1. cubic HfMnAuRh (F-43m): PBEsol+SOC magnetic moment per atom 1.10 Bohr magnetons per atom
2. rhombohedral NaGdSe2 (R-3m), (0001)-plane biaxial strain: -0.8%: mTASK magnetic moment per atom 1.75 Bohr magnetons per atom
3. tetragonal Ba2VO4 (I4/mmm), (100)-plane biaxial strain: +1%: optB86b-vdW+U magnetic moment per atom 0.14 Bohr magnetons per atom
4. tetragonal Fe2Co (I4/mmm): PBEsol+SOC magnetic moment per atom 2.33 Bohr magnetons per atom
5. rhombohedral InFeB2O6 (R-3), under uniaxial strain of +1% in the [11-20] direction: HSE06 (remark: not the ground state) magnetic moment per atom 0.50 Bohr magnetons per atom
6. GdIr2Si2 (I4/mmm): PBEsol magnetic moment per atom 0.00 Bohr magnetons per atom
7. cubic VRuFe4 (F-43m), constrained to the TaRuFe4 lattice: TPSS (remark: doubtful) magnetic moment per atom 1.31 Bohr magnetons per atom
8. monoclinic Cu2NiZrO4 (P2/m): PBEsol+U magnetic moment per atom 0.25 Bohr magnetons per atom
9. VSe (P63/mmc), -0.8% biaxial strain in the (0001) plane: TPSS (remark: not the ground state) magnetic moment per atom 1.36 Bohr magnetons per atom
10. rhombohedral NaNiCl3 (R-3): r²SCAN magnetic moment per atom 0.40 Bohr magnetons per atom
11. monoclinic MnGe2I6 (C2/m), constrained to the MgGe2I6 lattice: mBJ magnetic moment per atom 0.56 Bohr magnetons per atom
12. cubic TiCu3 (Pm-3m): PBEsol+SOC magnetic moment per atom 0.25 Bohr magnetons per atom